DFT results

RPBE predicts that a freestanding sheet of CuScAsCl (remark: doubtful) has an electron work function of 3.44 eV.
HSE06 predicts that a freestanding sheet of C (in-plane uniaxial ε = +2%, ⊥ shortest lattice translation, other dimensions kept constant) (remark: doubtful) has an electron work function of 4.36 eV.
MS2 gives a sheet of HfSnTe4 an electron work function of 5.38 eV.
WC gives a sheet of HfNbSe4 an electron work function of 5.07 eV.
HSE06 gives a freestanding sheet of ZrMoSe4 (remark: doubtful: this k-mesh is coarse for a metal) an electron work function of 5.19 eV.
PBE predicts that a freestanding sheet of ReSeTe (keeping the WSeTe lattice) has an electron work function of 4.26 eV.
r2SCAN predicts that a freestanding sheet of TaSe2 has an electron work function of 4.72 eV.
PBE gives a freestanding sheet of Cu3Ga3Se2STe3 (remark: doubtful) an electron work function of 4.87 eV.
HSE03 gives a freestanding sheet of TiSSe (remark: doubtful: this k-mesh is coarse for a metal) an electron work function of 5.24 eV.
PBE predicts that a freestanding sheet of ReMoS4 (in-plane uniaxial ε = +1.6%, ⊥ shortest lattice translation, other dimensions kept constant) has an electron work function of 4.36 eV.
PBEsol gives a sheet of TiZrSnSe6 an electron work function of 5.57 eV.
LDA gives a freestanding sheet of ZrTe2 (isotropic in-plane strain of +6%) an electron work function of 5.12 eV.
optB88-vdW gives a freestanding sheet of MoReSe4 an electron work function of 4.58 eV.
HSEsol predicts that a freestanding sheet of NdLaCl4 (remark: doubtful: this k-mesh is coarse for a metal) has an electron work function of 3.79 eV.
revPBE gives a freestanding sheet of TiSnS2Se2 (isotropic in-plane strain of +1.5%) an electron work function of 5.89 eV.
r2SCAN gives a freestanding sheet of VTe2 (remark: doubtful) an electron work function of 5.00 eV.